Calculated properties

Q: What does r2SCAN meta-GGA give for neutral Vac_Mo in Mo3Ru (space group Pm-3n) (32-atom host supercell)?
A: The avg. 1NN radial relaxation around the defect (+ outward, − inward) is -0.054 Å and the greatest distance moved by any host atom is 0.129 Å.